Calculated properties

a 4-atom Pd cluster on β-Si3N4(10-10) with 4.5 NH2 and 4.5 NH per nm², lowest form found, unreacted with the surface by HSE06+D3(BJ)//r²SCAN+rVV10 (remark: the same calculation in r2SCAN+rVV10 missed its lab check) -> binding energy per atom against free atoms (positive if bound) 2.16 eV, energy to split into adsorbed clusters of 2 and 2 atoms 1.73 eV
4-atom Ti cluster on CH3-covered Si(111) with full coverage of one CH3 on each top-layer Si atom, lowest form found, unreacted with the surface by HSE06+D3(BJ)//r²SCAN+rVV10 (remark: the same calculation in r2SCAN+rVV10 missed its lab check; a much lower form may have been missed; rests on an intact structure that is metastable against reacting with the surface; the program warned about an electronic state; the flat form may be barely stable, or a saddle) -> binding energy per atom against free atoms (positive if bound) 1.62 eV